Simulation summary

amorphous InGaZnO4 quenched at 3 K/ps, In atom (bonded to 6 O at 2.06 to 2.30 Å), defect-free, quenched sample 3 by HSE06 on r²SCAN geometries (remark: such values missed their lab check, which had only other elements; a learned potential made the glass) → ¹¹⁵In quadrupole coupling C_Q (eQV_zz/h) -191 MHz